Q: What does r2SCAN+U+rVV10 give for Cu$_{3}$O$_{4}$ (P-1)?
A: The maximum atomic magnetic moment μ$_{max}$ is 0.65 μ_B and the net magnetization is 0.00 T.

Task: estimate the DFT-r2SCAN result for Ta4PtZn2 (Cmmm).
Answer: total magnetic moment per atom 0.0 μB/atom

Q: What does DFT-r2SCAN give for Ag$_{4}$Ga$_{2}$Mg$_{5}$ (Pbam)?
A: The K$_{0}$ is 66 GPa.

Task: estimate the DFT-r2SCAN result for the AgAl$_{3}$Ba(001) surface (I4mm).
Answer: surface energy γ 0.9 J/m2

Task: estimate the DFT-r2SCAN result for a dilute O impurity in Hf$_{4}$N$_{7}$Y$_{4}$ (P-3m1).
Answer: ΔH$_{sol}$(O on N site) -6.32 eV, E$_{sol}$(O_N) at the solubility limit 0.27 eV and O_N defect relaxation volume ΔV$_{rel}$ -1.9 Å3

Q: What does r2SCAN+rVV10 give for BaLuSeSn$_{2}$Y (I-4m2)?
A: The total magnetic moment per atom is 0.0 μB/atom.

Q: What does DFT-r2SCAN give for the Hf$_{6}$MgN$_{3}$S$_{6}$(2-1-12) surface (P-31m)?
A: The E$_{vac}$ − E$_{F}$ is 3.8 eV.

Task: estimate the r2SCAN+rVV10 result for AlF$_{4}$H$_{2}$NaSr (P321).
Answer: crystallographic density D$_{x}$ 3.33 g/cm3, formation energy ΔE$_{cp}$ relative to the most competing phases 52 meV/atom and atomization energy per atom 4.35 eV atom⁻¹

Q: What does DFT-r2SCAN give for the (001) surface of Nb3Co2Au3 (P2/m)?
A: The r²SCAN adsorption energy E$_{ads}$ of molecularly adsorbed H$_{2}$O is -0.23 eV.

Q: What does DFT-HSE06 give for CaCuO$_{2}$ (P4/mmm)?
A: The calculated energy gap is 2.4 eV.
Experimentally, it has a band gap of 1.5 eV.

Task: estimate the DFT-r2SCAN result for B$_{8}$Cd$_{2}$Zr$_{5}$ (P-3m1).
Answer: rigidity modulus 97 GPa and Young's modulus E 243 GPa

Task: estimate the DFT-r2SCAN result for the Al$_{7}$As$_{16}$Ga$_{8}$Tl(110) surface (I-42m) (remark: perhaps lowered by a distortion).
Answer: surface energy γ 1.2 J/m2

Task: estimate the rev-vdW-DF2 result for MoSeTi (P4/nmm).
Answer: crystallographic density D$_{x}$ 7.06 g/cm3, formation energy ΔE$_{cp}$ relative to the most competing phases 74 meV/atom and density of states at the Fermi energy 0.44 per eV per atom

Task: estimate the DFT-r2SCAN result for the (102) surface of Pt7ZnGa4 (P4mm).
Answer: surface energy γ 1.2 J/m2

Q: What does DFT-HSE06 give for As$_{8}$Bi$_{14}$GeS$_{12}$Tc (P3m1)?
A: The calculated energy gap is 0.9 eV.

Q: What does HSEsol give for AgBrCd$_{11}$Te$_{15}$Zn$_{4}$ (Cm) (spin-unpolarized)?
A: The calculated energy gap is 1.4 eV.

Task: estimate the DFT-r2SCAN result for ordered BaTe$_{1.5}$Se$_{1.5}$ (Cm).
Answer: K$_{0}$ 31 GPa

Task: estimate the DFT-r2SCAN result for Zr2MoCN (Pmma).
Answer: mean atomic volume 13 Å^3/atom

Q: What does DFT-r2SCAN give for FeNi$_{3}$ (P6$_{3}$/mmc)?
A: The total magnetic moment per atom is 1.3 μB/atom.
As measured, FeNi3 (Cu3Au type, Pm-3m) has a saturation moment per atom of 1.2 μB (ordered, approximate).

Task: estimate the DFT-r2SCAN result for B$_{6}$Ni$_{9}$Sr$_{2}$ (R-3c).
Answer: mean atomic volume 12 Å^3/atom

Q: What does DFT (LDA) give for the GePt$_{2}$Sm(110) surface (Pnma)?
A: The surface energy γ is 1.4 J/m2.

Task: estimate the band alignment in G0W0 (on r2SCAN's bands) result for the F$_{35}$Li$_{6}$Nb$_{5}$OW(001) surface (P1).
Answer: quasiparticle ionisation energy (IE) from G_0W_0 10.49 eV and depth of the G0W0 conduction band minimum below the vacuum level at the most stable surface 5.33 eV

Q: What does DFT-r2SCAN give for Zn7Ga14Ge10N32 (Pm)?
A: The formation energy per atom is -0.4 eV atom⁻¹.

Task: estimate the HSE06 with spin-orbit coupling where it matters, at 300 K result for O$_{4}$PoTe (P2$_{1}$/c) (carriers: electrons).
Answer: HSE06 electron DOS mass 1.96 m_e

Task: estimate the DFT-r2SCAN result for the GeN$_{2}$ScTi$_{2}$(20-21) surface (P6$_{3}$mc).
Answer: surface energy γ 1.6 J/m2

Q: What does r2SCAN+rVV10 give for the As$_{4}$C$_{12}$CuF$_{31}$N$_{12}$(1-10) surface (P1) (remark: perhaps lowered by a distortion)?
A: The surface energy γ is 0.2 J/m2.

Q: What does DFT-r2SCAN give for Al$_{2}$Ga$_{6}$Ti$_{3}$Zn (P4/mmm)?
A: The formation energy per atom is -0.4 eV atom⁻¹.

Task: estimate the r2SCAN+rVV10 result for Ga$_{2}$Te$_{3}$ (I-4).
Answer: calculated energy gap 0.2 eV
When Ga2Te3 (F-43m) is measured, the band gap is 1.1 eV (298 K).

Task: estimate the DFT-HSE06 result for F$_{16}$Ge$_{3}$MoO$_{2}$Te$_{3}$ (P1).
Answer: calculated E$_{g}$ (direct) 2.71 eV

Q: What does RPBE give for the LaPb$_{6}$Y(111) surface (Fm-3m) (slab: large)?
A: The RPBE adsorption energy of H is 0.29 eV, the RPBE-calculated adsorption energy E$_{ads}$ for CO is -0.75 eV and the RPBE ΔΔE_ads (H − CO) is 1.04 eV.

Task: estimate the DFT-r2SCAN result for the double perovskite Ba$_{2}$InNbO$_{6}$(311) surface.
Answer: surface energy γ 1.2 J/m2

Q: What does r2SCAN+U (on a learned potential's structures, which DFT didn't relax again where its forces were small, with any size correction from that potential's own relaxations) give for FeGe$_{2}$O$_{7}$Pr (P2$_{1}$/c)?
A: The migration energy E$_{m}$ of Cu_i along the easiest route is 0.7 eV.